Computed values

We ran DFT (r2SCAN) on Sr2Ir3PtGa4 [P-4m2] and found that its (ρλ)_max (worst transport axis) is 29.5 ×10⁻¹⁶ Ω m².
We ran DFT (r2SCAN) on Al2Zr6S [No. 14] and found that its (ρλ)_max (worst transport axis) is 45.8 ×10⁻¹⁶ Ω m².
We ran r²SCAN+rVV10 on Ti4MgTe8 [No. 166] and found that its (ρλ)_max (worst transport axis) is 261 ×10⁻¹⁶ Ω m² and its spin polarization of the current is 26 %.
We ran DFT (r2SCAN) on Zn2Sc5Te [No. 140] and found that its (ρλ)_max (worst transport axis) is 47.2 ×10⁻¹⁶ Ω m² and its spin polarization of the current is -8 %.
We ran DFT (r2SCAN) on Zn3NiMg4 [No. 123] and found that its (ρλ)_max (worst transport axis) is 13.1 ×10⁻¹⁶ Ω m².
We ran DFT (r2SCAN) on RhCaAs [No. 109] and found that its (ρλ)_max (worst transport axis) is 33.0 ×10⁻¹⁶ Ω m².
When SnAgLa [No. 62] is calculated with DFT (r2SCAN), the (ρλ)_max (worst transport axis) is 95.1 ×10⁻¹⁶ Ω m².
We ran DFT (r2SCAN) on SnPd2Y2 [No. 15] and found that its (ρλ)_max (worst transport axis) is 49.0 ×10⁻¹⁶ Ω m².